Calculated properties

* monoclinic Ba<sub>4</sub>ZnHgO<sub>6</sub> [Cc]: HSE volume 19 Å³/atom
* trigonal Pt<sub>2</sub>NiAgAl<sub>6</sub> [P3m1]: PET-OMat-S (machine-learned potential) volume 16 Å³/atom
* La2NiGa6 [Fm-3m]: r²SCAN volume 20 Å³/atom
* orthorhombic Pd<sub>8</sub>AgZn<sub>2</sub> [Immm]: r²SCAN volume 15 Å³/atom
* monoclinic Zr<sub>2</sub>Ti<sub>3</sub>Si<sub>4</sub> [P2<sub>1</sub>/c]: r²SCAN volume 16 Å³/atom
* hexagonal Mn<sub>2</sub>Co<sub>2</sub>SiGe [P-6m2]: GGA-PBEsol volume 11 Å³/atom
* orthorhombic LaAu<sub>2</sub>Ge<sub>2</sub> [Fmmm]: MACE-MPA-0 (machine-learned potential) volume 21 Å³/atom
* monoclinic Co<sub>2</sub>Ag<sub>2</sub>Cu [C2/m]: GGA-PBEsol volume 13 Å³/atom